DFT results

We ran rMS-RPBEl on Ba2 Co2 Zn1 (R-3m) and found that its theoretical bandgap energy is 0.00 eV. When SrAg2PbCl6 (R-3) is calculated with HISS, the theoretical bandgap energy is 5.14 eV.